SOGGA11 predicts that the Ca-Sc-Zn compound CaScZn₄ in Pmmm has a mean density of states in a window of roughly ±0.2 eV centred on E_F of 0.620 states/eV per atom.

SCAN predicts that the Hf-Zr-Mo-Ni compound HfZrMoNi in P4mm has a mean density of states in a window of roughly ±0.2 eV centred on E_F of 0.835 states/eV per atom and a mean Fermi speed of 3.547 10⁵ m/s.

HSEsol predicts that NaLi3Se2 in P-4m2 has a theoretical VBM–CBM gap of 3.8 eV.

HSE06 hybrid DFT gives the La-Au-Zn-Sn compound LaAu₂ZnSn in F222 a mean density of states in a window of roughly ±0.4 eV centred on E_F of 0.425 states/eV per atom.